First-principles data

When Ti2Ru3Sn (space group P-3m1, No. 164) is calculated with r2SCAN-L, the calculated band gap is 0.41 eV.
When SrNi2Si2 (space group I4/mmm, No. 139) is calculated with MS0, the calculated band gap is 0.00 eV.